When the surface reaction H2O* → OH* + H* over PtSi(011), Si-terminated, axes b < a < c, with a preadsorbed O density of 7.6 per nm² (1.58 nm² cell) is calculated with r²SCAN+rVV10//rev-vdW-DF2 (remark: the same calculation in rev-vdW-DF2 missed its lab check on clean surfaces' barriers; the layer has a lower arrangement that the search missed; the surface itself rearranges; counts from the reactant's rearranged layer; may include a further rebuilding of the surface), the ΔEa,app (covered − clean), with gas-phase reference states is 0.04 eV. When a Ga atom (bonded to 4 O; 2.88 Å from the defect) at an O vacancy with one H 2.7 Å away (charge -1; as H on metal; the missing O was bonded to 1 In and 2 Zn; the metals nearest to the vacant site are Zn at 1.2 Å, Zn at 1.8 Å, In at 2.3 Å, Ga at 2.9 Å and Ga at 2.9 Å) in InGaZnO4 with an amorphous structure is calculated with DFT (r2SCAN) (remark: not checked against measurements; a learned potential made the glass; metals trap two of the electrons, and in HSE06 such forms are almost never as stable as charge +1; without the cell's charged background, about 0.2 eV higher per unit of positive charge; with the core hole its sign may differ), the initial-state gallium 1s core-electron binding energy minus its mean value in the film without defects is 0.17 eV and the initial-state ΔBE(Ga 1s) vs. the same atom without the defect is 0.16 eV. We ran DFT (r2SCAN) on one Br atom captured by the Al monovacancy in Ni2Al3 intermetallic [P-3m1] (the lowest of the inequivalent Al sites, Br next to 5 Ni and 3 Al, including the vacancy's formation, Br taken from HBr with release of H2, removed Al referred to the pure element) (remark: not checked against measurements) and found that its solution energy without ZPE correction is 3.78 eV and its zero-point-corrected energy of solution ΔE_sol is 3.77 eV. When interstitial H near the Si(001)/HfSiO4 interface (0.1 Å into the Si from interface 2, the lower (001) face of Si against HfSiO4, bonded to 1 O at charge +1, bonded to 1 Si at charge -1) is calculated with hybrid DFT (HSE06) (remark: one site in one model; a metastable level; its rebonding leaves an atom further out short of a bond; this method missed its lab check), the Fermi energy relative to the Si VBM at which charge states +1 and 0 are equally stable is 1.05 eV, the thermodynamic transition level (+1/0), energy below the conduction band minimum of Si is 0.07 eV, the defect level (+1/0) above EV of a-HfSiO4 is 4.39 eV, the (+1/0) charge transition level below the CBM of amorphous HfSiO4 is 1.51 eV, the Fermi energy relative to the Si VBM at which charge states 0 and -1 are equally stable is 0.50 eV and the thermodynamic transition level (0/-1), energy below the conduction band minimum of Si is 0.62 eV. We ran hybrid DFT (HSE06) on the H-P pair (H_{i}–P_{Te}) in zinc-blende ZnTe (in its lowest form at each charge) (remark: not checked against measurements) and found that its hydrostatic strain-induced shift in formation energy for charge state q = 0 at ΔV/V = -1.5% is -17 meV, its hydrostatic strain-induced shift in formation energy for charge state q = 0 at ΔV/V = +1.5% is 14 meV, its formation energy shift for q = 0 under -2% in-plane biaxial strain on (001), energetically preferred orientation is -28 meV, its formation energy shift for q = 0 under +2% in-plane biaxial strain on (001), energetically preferred orientation is 12 meV, its E_form(ε = -1%) − E_form(ε = 0), uniaxial σ ∥ [110], q = 0, lowest-energy orientation is -15 meV and its E_form(ε = +1%) − E_form(ε = 0), uniaxial σ ∥ [110], q = 0, lowest-energy orientation is -8 meV. When an O atom (bonded to 2 In and 1 Ga; to 3 In and 1 Ga without the defect; 3.40 Å from the defect) at interstitial H (charge +1; as a hydroxyl; nearest metals Ga at 2.4 Å, In at 2.5 Å, Ga at 2.5 Å, Ga at 2.8 Å and Ga at 3.0 Å) in amorphous oxide with a metal composition of In:Ga:Zn = 2:3:1 is calculated with DFT (r2SCAN) (remark: not checked against measurements; a learned potential made the glass; includes a lasting rearrangement of the glass; without the cell's charged background, about 0.2 eV higher per unit of positive charge; with the core hole its sign may differ), the initial-state oxygen 1s core-electron binding energy minus its mean value in the film without defects is 0.17 eV and the initial-state ΔBE(O 1s) vs. the same atom without the defect is 0.24 eV. When SiGe oxide etching by OH⁻(aq) (cluster Ge(OH)3-OSiH3, Ge-O bond broken) (2 further explicit waters, etchant at 1 mol/L, associative path) is calculated with ωB97M-V/SMD//B3LYP-D4 (remark: this method missed its lab check), the contribution of the gas-phase electronic energy to Δ‡G at T = 25 °C is 2.2 kJ/mol, the solvation contribution to the Gibbs free energy of activation (implicit solvent, 25 °C) is 24.3 kJ/mol, the zero-point vibrational energy (ZPVE) contribution to the Gibbs energy of activation at 25 °C is -1.8 kJ/mol, the thermal enthalpy term in the activation free energy at 25 °C is -5.8 kJ/mol and the ΔG‡ − ΔH‡ at 25 °C (entropic term, −TΔS‡) is 14.3 kJ/mol. When Pt on Al's site in AlSb [F-43m] (with the pure elements as reservoirs) is calculated with hybrid DFT (HSE06) (remark: a hybrid suits this metal reservoir poorly; not checked against measurements), the E_f(q = -3, EF = E_VBM) is 5.20 eV. When Hf-site Rh in HfZrO4 (hafnium zirconium oxide) [Pc] (net spin 1 μB at charge -2 and 0 μB at charge -3, in a metastable form at charge -3) is calculated with DFT (r2SCAN) (remark: this method missed its lab check), the (2−/3−) level relative to the valence band maximum is 3.71 eV and the (2−/3−) level's depth below the conduction band minimum is 0.76 eV. We ran optB88-vdW//rev-vdW-DF2 on Al(N(CH3)2)2(dmap) adsorbed on Al-terminated NiAl(100) (dmap: 1-dimethylamino-2-propoxide) (remark: the same calculation in rev-vdW-DF2 missed its lab check) and found that its E_ads (negative if bound) is -3.47 eV and its formation energy referenced to solid Al and gas-phase CH4, H2O, NH3 and H2 is 2.42 eV. When RhCl(CO) + HBr → RhHBrCl(CO) (gas phase, oxidative addition) is calculated with transition-state theory with Eckart tunneling on ωB97M-V//ωB97X-D3(BJ) (remark: this method missed its lab check on rates; needs a change of spin, so may be far slower; may be far slower at low pressure; a path in another spin may be far faster), the log10 k_HPL (triplet pathway, T = 100 °C, k in cm³/molecule/s) is -15.1, the log10 k_HPL (triplet pathway, T = 200 °C, k in cm³/molecule/s) is -14.4, the log10 k_HPL (triplet pathway, T = 300 °C, k in cm³/molecule/s) is -13.9 and the log10 k_HPL (triplet pathway, T = 400 °C, k in cm³/molecule/s) is -13.5. We ran ωB97M-V/SMD//B3LYP-D4 on the aqueous cleavage of the Si-N bond of Si(OSiH3)(NH2)2-NHSiH3 (a cluster model of silicon oxynitride) by HF with HCl (3 further explicit waters, etchant at 1 mol/L, its parts already together, associative path) (remark: this method missed its lab check; probably overstates the barrier, as another protonated group would leave first; ωB97M-V's Si-N barriers are far below those from measured etch rates) and found that its contribution of the gas-phase electronic energy to Δ‡G at T = 25 °C is 49.0 kJ/mol, its solvation contribution to the Gibbs free energy of activation (implicit solvent, 25 °C) is -17.0 kJ/mol, its zero-point vibrational energy (ZPVE) contribution to the Gibbs energy of activation at 25 °C is -6.9 kJ/mol, its thermal enthalpy term in the activation free energy at 25 °C is -6.4 kJ/mol and its ΔG‡ − ΔH‡ at 25 °C (entropic term, −TΔS‡) is 14.6 kJ/mol. When F interstitial in a stack of amorphous Ta2O5 between two TiN(001) electrodes with 5.2 more O per nm² (2.0 Å from the electrode's outer plane at interface 1, 8.6×10¹³ per cm²) is calculated with DFT (r2SCAN) (remark: one site in one model), the Bader electron transfer from the defect to the electrode is -0.46, the nearest-neighbor distance of the F atom, to Ti is 1.820 Å and the qB(F), the net Bader charge is -0.67 e. When the N-In pair (N_{Ge}–In_{Ge}) in alpha-Ge (at the measured lattice, charge -1, spin 1/2, about C3v symmetry, nucleus: In with 1 N at 2.32 Å and 3 Ge at 2.60 Å, part of the defect, 3.46 Å from the atom with the most spin) is calculated with PBEsol on HSE06 geometries (remark: the cell is far too small for this state; sensitive to the k-mesh; rough, as it's sensitive to the k-mesh; the isotropic part lacks core polarization), the Fermi contact hyperfine parameter a of ¹¹⁵In is -2.96 MHz and the anisotropic ¹¹⁵In hyperfine interaction constant b (A∥ = a + 2b) is 5.70 MHz. When an S vacancy plus F close to the interface between amorphous HfO2 and a WS2 monolayer (1.5 Å into the monolayer WS2 from interface 1) is calculated with r²SCAN+rVV10 (remark: one site in one model; includes a wider rearrangement of the stack; its depth differs with its charge; the same calculation in HSE06 missed its lab check), the Et − EV (0/-2, ML WS2) is 1.55 eV. We ran DFT (r2SCAN) on substitutional Ga on the As site near the interface of HfO2 on GaAs(110) (7.3 Å into the GaAs from interface 1, the upper (110) face of GaAs against HfO2, at a site bonded to 4 Ga) (remark: one site in one model; shallow levels aren't counted) and found that its thermodynamically stable charge state for EF at the GaAs valence band maximum is 0.00 e and its thermodynamically stable charge state at EF = E_CBM in GaAs is -2 e.